Computed values

1. gaseous HfCl4(PMe3)⁺, doublet, cation of: tetrachloro(trimethylphosphine)hafnium: ωB97X-D3(BJ) θ_max(Cl–Hf–P) 180 degrees